Crystal, Symmetry, Functional, Result
AgInSe2, P3m1, MACE-MPA-0 (machine-learned potential), Hill-averaged shear modulus GH 8.49 GPa; Hill-averaged Young's modulus 23.81 GPa; single-crystal elastic constant C11 53.20 GPa; single-crystal elastic constant C12 38.37 GPa; single-crystal elastic constant C13 29.06 GPa; single-crystal elastic constant C33 66.60 GPa
monoclinic Ba2Sb2Se5, "P21/c, No. 14", MACE-MPA-0 (machine-learned potential), "Hill-averaged shear modulus GH 10.36 GPa; Hill-averaged Young's modulus 26.73 GPa; ν (Hill average) 0.290; polycrystalline longitudinal elastic wave velocity vl 2.649 km s⁻¹; speed of sound (shear waves, polycrystal) 1.441 km s⁻¹; elastic Debye temperature θD 148.1 K"
hexagonal ordered W0.6Mo0.4C, "P-6m2, No. 187", SevenNet-0 (machine-learned potential), Hill-averaged shear modulus GH 138.8 GPa; Hill-averaged Young's modulus 371.2 GPa; single-crystal elastic constant C11 510.1 GPa; single-crystal elastic constant C12 292.5 GPa; single-crystal elastic constant C13 271.6 GPa; single-crystal elastic constant C33 781.7 GPa
tetragonal InZn3O4, "I-42m, No. 121", SevenNet-0 (machine-learned potential), Hill-averaged shear modulus GH 24.53 GPa; Hill-averaged Young's modulus 68.59 GPa; single-crystal elastic constant C11 134.7 GPa; single-crystal elastic constant C12 102.0 GPa; single-crystal elastic constant C13 101.0 GPa; single-crystal elastic constant C33 132.7 GPa
rhombohedral PtRbCsH2, "R3m, No. 160", DFT-LDA, Hill-averaged shear modulus GH 4.87 GPa; Hill-averaged Young's modulus 13.37 GPa; single-crystal elastic constant C11 25.21 GPa; single-crystal elastic constant C12 15.93 GPa; single-crystal elastic constant C13 11.10 GPa
tetragonal CdK3H5, "I4/mcm, No. 140", MACE-MPA-0 (machine-learned potential), Hill-averaged shear modulus GH 11.40 GPa; Hill-averaged Young's modulus 29.42 GPa; single-crystal elastic constant C11 36.54 GPa; single-crystal elastic constant C12 15.35 GPa; single-crystal elastic constant C13 18.06 GPa; single-crystal elastic constant C33 33.87 GPa
monoclinic K4H2ClBr, "P2/m, No. 10", DFT (PBEsol), "Hill-averaged shear modulus GH 8.69 GPa; Hill-averaged Young's modulus 21.75 GPa; ν (Hill average) 0.251; polycrystalline longitudinal elastic wave velocity vl 3.571 km s⁻¹; speed of sound (shear waves, polycrystal) 2.059 km s⁻¹"
chalcopyrite magnesium germanium phosphide, -, PET-OMAD-S (machine-learned potential), Hill-averaged shear modulus GH 29.96 GPa; Hill-averaged Young's modulus 78.25 GPa; single-crystal elastic constant C11 101.4 GPa; single-crystal elastic constant C12 53.02 GPa; single-crystal elastic constant C13 54.43 GPa; single-crystal elastic constant C33 81.60 GPa
IrNiCuAl3, P4mm, MACE-MPA-0 (machine-learned potential), Hill-averaged shear modulus GH 72.03 GPa; Hill-averaged Young's modulus 190.6 GPa; single-crystal elastic constant C11 237.6 GPa; single-crystal elastic constant C12 149.2 GPa; single-crystal elastic constant C13 152.1 GPa; single-crystal elastic constant C33 231.5 GPa
tetragonal AgPtY2, "P4/mmm, No. 123", PET-OMat-S (machine-learned potential), Hill-averaged shear modulus GH 30.63 GPa; Hill-averaged Young's modulus 81.58 GPa; single-crystal elastic constant C11 113.0 GPa; single-crystal elastic constant C12 68.49 GPa; single-crystal elastic constant C13 60.14 GPa; single-crystal elastic constant C33 122.8 GPa
Mo3W5, C2, SevenNet-l3i5 (machine-learned potential), "Hill-averaged shear modulus GH 74.19 GPa; Hill-averaged Young's modulus 205.5 GPa; ν (Hill average) 0.385; polycrystalline longitudinal elastic wave velocity vl 5.049 km s⁻¹; speed of sound (shear waves, polycrystal) 2.184 km s⁻¹; elastic Debye temperature θD 290.8 K"
Ti4GaC2As, P-6m2, PET-OMAD-S (machine-learned potential), Hill-averaged shear modulus GH 95.86 GPa; Hill-averaged Young's modulus 236.5 GPa; single-crystal elastic constant C11 256.8 GPa; single-crystal elastic constant C12 92.65 GPa; single-crystal elastic constant C13 94.24 GPa; single-crystal elastic constant C33 256.9 GPa